Calculated properties

Fe3Ir in No. 225, (111) slab, top layer a half-occupied layer of Fe, then Fe and Ir
functional: r2SCAN
shift of the outer Fe atoms toward the vacuum, relative to the slab midplane: -0.29 angstrom

(YxLa1−x)2O3 (x = 0.75) in No. 206, random alloy
functional: r2SCAN
mean Y–O NN distance: 2.30 angstrom
mean La–O NN distance: 2.41 angstrom

YIrGa in Pnma, (100) surface, ending in Y over Ga
functional: r2SCAN
surface energy σ: 1.46 J m-2

As4Ge2Sr3 in No. 14, (100) slab, top layer Sr (out of SrGe), then a half-occupied layer of As, Ge, 2 Sr, Ge (out of SrGe) and As, from the bulk band edges
functional: HSE06
conduction band minimum below the vacuum level: 0.74 eV

C14 Be2Mo, (10-10) slab, top layer 2 Be, then 2 Be and 2 Be
functional: r2SCAN
WF: 4.70 eV

BGeLiO4 in No. 82, Mn_Li center
functional: DD-RSH-CAM
ε(+4/+2) − Ev: 0.03 eV
Ec − ε(+4/+2): 9.24 eV
ε(+2/+1) − Ev: 1.80 eV
Ec − ε(+2/+1): 7.46 eV
ε(+1/−1) − Ev: 7.10 eV
Ec − ε(+1/−1): 2.17 eV

CrGaNbO6 in No. 102
functional: r2SCAN
Cr atomic magnetic moment μ(Cr): 1.72 μ_B

α-quartz O2Si in No. 154, Na_i center, at the allowed chemical potentials that minimize its formation energy
functional: r2SCAN with HSE06 band edges
remark: further charges may be stable
midgap formation energy: -0.12 eV